r2SCAN+rVV10 with HSE06 band edges gives the tetragonal BPO4(100)/cubic PbSe(100) heterojunction (remark: this method missed its lab check) a conduction band offset E_c(BPO4) − E_c(PbSe) of 2.14 eV.